First-principles data

According to BEEF-vdW, Ti<sub>3</sub>W<sub>3</sub>Al<sub>2</sub> (R32) (remark: doubtful: it includes the strain energy of another functional's geometry) has a heat of formation of -0.1 eV/atom.

At the MS0 level, a two-dimensional structure of Ni<sub>3</sub>GaTe<sub>2</sub> shows a work function φ of 4.3 eV.

At the DFT-HSE06 level, La<sub>2</sub>AgAs<sub>2</sub>O (C2/m) shows a volume per atom of 22 Å³/atom.

At the DFT-PBEsol level, Cs<sub>4</sub>BaCaCl<sub>4</sub>IBr<sub>3</sub> (Amm2) shows an electron effective mass m* of 0.37 m₀.

According to DFT-r2SCAN, Ag<sub>3</sub>Ni<sub>3</sub>TeO<sub>8</sub> (C2/m) has a density of states within about 0.4 eV of the Fermi energy of 0.212 states/eV per atom and a maximum local spin moment of 1.547 μB.

At the r²SCAN+D3(BJ) level, Sc<sub>2</sub>Te<sub>5</sub>S (Cm) (remark: doubtful) shows a density of states within about 0.4 eV of the Fermi energy of 0.248 states/eV per atom.

At the MACE-MPA-0 (machine-learned potential) level, HfZr7Au8In4 (Amm2) shows a Voigt–Reuss–Hill shear modulus of 40.39 GPa, a Hill-averaged Young's modulus of 109.1 GPa, a highest Γ-point phonon frequency of the simulation cell of 188.7 cm-1, a mixing energy relative to Hf<sub>2</sub>Au<sub>2</sub>In and Zr<sub>2</sub>Au<sub>2</sub>In in the P42/mnm structure of -0.589 meV atom⁻¹, a Poisson's ratio (Voigt–Reuss–Hill average) of 0.350 and a longitudinal acoustic velocity (polycrystalline average) of 3.921 km/s.

According to DFT-HSE06, MgZn<sub>5</sub>S<sub>5</sub>Se (P3m1) has a calculated widest band gap in the vicinity of the Fermi level of 2.707 eV and a calculated occupied-unoccupied gap of 2.707 eV.

At the DFT-PBEsol level, CdHg<sub>3</sub>Te<sub>4</sub> (Pmn2<sub>1</sub>) shows a volume per atom of 35 Å³/atom.

At the PET-OMat-S (machine-learned potential) level, the (10-11) surface of Au7Ag6 (R-3m) (4.6 Å film) shows a specific surface energy of 0.7 J/m².

According to r²SCAN+D3(BJ)-ATM, cadmium substituting for gallium (CdGa) in TiIrZnGa (F-43m) (on 1 of 8 sublattice sites) has a substitution energy E<sub>sub</sub> of 1.1 eV.

According to DFT-HSE06, In incorporated on the Ni sublattice (In_{Ni}) in NiBaO2 (Cmcm) (site fraction 1/8) (remark: doubtful: it includes the strain energy of another functional's geometry) has a substitution energy E<sub>sub</sub> of 2.3 eV.

At the HISS level, a (010) slab of Tl<sub>4</sub>InI<sub>5</sub> (approximately 10 Å thick, with Au on the outermost In sites) shows a calculated lowest direct bandgap of 2.208 eV.

At the vdW-DF2 level, a neutral Ba interstitial in Ba3Cr2S6 (R-3c) (44-atom cell, from the pure elements) (remark: not the ground state; doubtful: it includes the strain energy of another functional's geometry) shows a formation energy of 1.8 eV.

At the DFT-PBEsol level, the (100) Cu<sub>2</sub>HfS<sub>2</sub>Se surface (C2/m) (9.2 Å thick film) shows a conduction band minimum below the vacuum level of 3.9 eV.

According to DFT-HSE06, CaMgLaAg (P4mm) has a density of states within about 0.2 eV of the Fermi energy of 0.671 states/eV per atom and a mean Fermi speed of 4.066 10⁵ m/s.